Calculated properties

r2SCAN+rVV10 predicts that the reaction CoCp(CO)2 → Co(C5H5)(CO)* + CO* (dissociative adsorption) on clean Ta(110) (1.23 nm² cell) (remark: a structure isn't fully relaxed) has a TS bond length of the Co–C bond that is cleaved of 2.87 Å and a lower bound on the magnitude of the imaginary frequency at the transition state of 25 cm⁻¹.